First-principles data

Task: estimate the PBE0-D3(BJ)//ωB97X-D3(BJ) result for the gas-phase protolysis GeCl4 + PH3 → GeCl3PH2 + HCl (remark: the same calculation in ωB97M-V missed its lab check on activation energies).
Answer: activation enthalpy at 298 K (from separated reactants, singlet path) 125.3 kJ/mol

Q: What does RPBE//rev-vdW-DF2 give for Cl/θ-CuAl2(101) (Al/Cu-terminated), atomic adlayer (slab area 1.41 × 10⁻¹⁴ cm² per cell) (remark: not checked against measurements; the surface itself rearranges; at best metastable in rev-vdW-DF2; may be far too high, as forms that rebuild the surface were set aside)?
A: The mean formation energy per adsorbate (11.4 per nm², against Cl2(g)) is -1.45 eV.

Q: What does LAK ΔSCF on r2SCAN geometries give for a Zn atom (neighbours O at 1.97, 1.99 and 2.03 Å; H at 1.59 Å; nearest metal Zn at 2.75 Å; 1.59 Å from the defect) at an O vacancy with one H 3.9 Å away (charge -1; as H on metal; the missing O was bonded to 1 In and 3 Zn; the metals nearest to the vacant site are Zn at 1.5 Å, Zn at 1.7 Å, Zn at 1.8 Å, Zn at 2.6 Å and Zn at 2.9 Å) in non-crystalline In-Zn oxide of metal composition In:Zn = 1:3 (remark: not checked against measurements; a learned potential made the glass; metals trap two of the electrons, and in HSE06 such forms are almost never as stable as charge +1; without the cell's charged background, about 0.2 eV higher per unit of positive charge)?
A: The core-level Zn 2p binding-energy shift (relative to its element's mean in the defect-free film) is -0.12 eV.

Q: What does PBEsol ΔSCF on r2SCAN+rVV10 geometries give for a Br atom (in Br3Sn; bonded to Sn) of the adsorbed product of the step O-H* + SnBr4 → O-SnBr3* + HBr on hydroxylated wurtzite ZnO(0001) (5.6 bridging OH/nm²) (adsorbed at a surface density of 0.92 × 10¹⁴ per cm²) (remark: not checked against measurements; the slab has an unscreened polarization field; the product may have lower forms; less sure, as electrons probably drifted into a level that the hole pulls down)?
A: The core-level Br 3d5/2 binding-energy shift (relative to Br bonded to Sn in gaseous SnBr4) is -3.52 eV.